optB86b-vdW on r2SCAN geometries run on hexagonal Ti5Si3 (space group P6_3/mcm), V impurity, rich limits from the elemental reference phases or the onset of spontaneous vacancy formation, neglecting secondary compound phases (remark: the same calculation in r2SCAN missed its lab check) finished: equilibrium Ea for Ti-vacancy-assisted diffusion from the ground-state site, Ti-rich = 5.82 eV, activation energy for Ti-vacancy-mediated diffusion at equilibrium under Si-rich conditions, referenced to the most stable site = 4.58 eV
optB86b-vdW on r2SCAN geometries run on Ti2N (space group P42/mnm), dissolved Re, rich limits set by the pure elements or spontaneous vacancies, ignoring other compounds (remark: the same calculation in r2SCAN missed its lab check) finished: equilibrium Ea for Ti-vacancy-assisted diffusion from the ground-state site, Ti-rich = 7.09 eV, activation energy for Ti-vacancy-mediated diffusion at equilibrium under N-rich conditions, referenced to the most stable site = 4.91 eV